First-principles data

non-polar orthorhombic (Pbcn) Hf0.5Zr0.5O2 with Ti on 37.5% of the cation sites, stress-free, one quasi-random Ti12Hf10Zr10O64 cell by r2SCAN (remark: not checked against measurements) => shortest edge of the pseudocubic cell 4.809 Å, middle edge of the pseudocubic cell 5.095 Å, longest edge of the pseudocubic cell 5.653 Å
the reaction cyclo[CCCH2CH2CCHCH2CH]* → cyclo[CCCH2CH2CCCH2CH]* + H* on Ru(0001) by rev-vdW-DF2 (remark: not checked against measurements) => reaction energy (each species adsorbed separately) -0.38 eV
Cl_i in a-In-Zn-O (In:Zn = 1:1), charge -1, as a chloride ion, with Cl bonded to Zn at 2.56 Å, In at 2.62 Å, In at 2.80 Å by r2SCAN (remark: a learned potential made the glass) => highest harmonic wavenumber of the defect's atoms, with the host held 214 cm-1, Bader charge of that Cl -0.67 e
amorphous Si3N4 with 4.3 NH2 and 4.3 NH per nm², reaction CF3C2H4SH → C3H4F3S* + H* (by S-H scission, opening one of the surface's Si-N bonds), 1.16 nm² cell by ωB97M-V//r2SCAN+rVV10 (remark: not checked against measurements; its edge-sharing tetrahedra may be unusually reactive; one patch of a glass that a learned potential made; the slab has a lower form) => reaction energy (from the separated reactants to the adsorbed products) -0.54 eV